Compound & Space group & Case & Method & Result \\
\hline
Mg₂CdZnO₄ & P4/mmm, tetragonal & +2% uniaxial strain along [110] & PET-OMat-S (machine-learned potential) & strain energy 2.543 meV per atom; σ (uniaxial, tension positive) 3.702 GPa \\
Sr₂ZrRuO₆ & I4/m, tetragonal & +4.5% biaxial strain in the (001) plane, other dimensions held & MACE-MPA-0 (machine-learned potential) & strain energy 52.38 meV per atom; mean biaxial stress (tension positive) 12.61 GPa \\
Ga₄PN₃ & P4̄3m, cubic & -2% biaxial strain in the (111) plane & PBEsol & strain energy 11.42 meV per atom; mean biaxial stress (tension positive) -6.993 GPa \\
body-centered tetragonal zinc(II) oxide & - & +0.5% biaxial strain in the (001) plane & PBE & strain energy 0.208 meV per atom; mean biaxial stress (tension positive) 0.677 GPa \\
Ti₂GaAl & Pmm2, orthorhombic & +1.5% uniaxial strain along [100] & PET-OMat-S (machine-learned potential) & strain energy 1.380 meV per atom; σ (uniaxial, tension positive) 1.817 GPa \\
In₃GaAlSb₅ & Cm, monoclinic & +3% biaxial strain in the (100) plane, other dimensions held & PBE & strain energy 16.54 meV per atom; mean biaxial stress (tension positive) 2.488 GPa \\
CoNiO4 & - & sheet, +2% uniaxial strain along a shortest lattice vector, other dimensions held & PET-OMat-S (machine-learned potential) & strain energy 3.889 meV per atom; σ_2D (uniaxial, tensile positive) 2.675 N/m \\
rutile titania & - & +1% uniaxial strain along [100] & CHGNet 0.3.0 (machine-learned potential) & strain energy 0.446 meV per atom; σ (uniaxial, tension positive) 1.341 GPa \\